{"formula": "LiMnCrF6", "sg": "P-31c", "xc": "r²SCAN", "largest atom-resolved magnetic moment [μB]": 4.26, "saturation magnetic polarisation Js [T]": 0.23, "E(lowest non-FM order) − E(FM) [meV per magnetic atom]": -7, "measured": "LiMnCrF6 (phase not stated): saturation moment per atom 0.456 μB (4.2 K)"}
{"formula": "Li2GdAlS4", "sg": "I-42m", "xc": "r²SCAN", "largest atom-resolved magnetic moment [μB]": 7.01, "saturation magnetic polarisation Js [T]": 0.00, "E(lowest non-FM order) − E(FM) [meV per magnetic atom]": -3.3}